First-principles data

Within PET-MAD-S 1.6 (machine-learned potential), orthorhombic MgScB4 (Pmmm, #47) (superlattice with a 1 + 1 repeat) is found to have a bulk modulus K of 143 GPa.
Within MACE-MPA-0 (machine-learned potential), tetragonal Ti4CoPd (P4/mmm, #123) is found to have a bulk modulus K of 158 GPa.
Ca2AgSn (Fm-3m) was studied in PET-OMAD-S (machine-learned potential), where its bulk modulus K equals 41 GPa.
Within PET-OMat-S (machine-learned potential), tetragonal ordered Ta0.25Nb0.75Cr2 (P-4m2, #115) is found to have a bulk modulus K of 220 GPa.